First-principles data

Si_Al point defect close to the interface of amorphous Al2O3 on amorphous InGa3Zn2O8 (1.2 Å into the amorphous Al2O3 from interface 2, at a site bonded to 4 O) was studied in hybrid DFT (HSE06) (remark: one site in one model; shallow levels aren't counted), where its stable charge across the gap of amorphous InGa3Zn2O8 equals 1 e.